(001)-oriented Ba₂HfO₄ surface (space group I4/mmm), d_slab = 6.7 Å; HSE06@PBE (remark: doubtful: the cell, or its vacuum, may be too small for this result); computed minimum direct energy gap 3.990 eV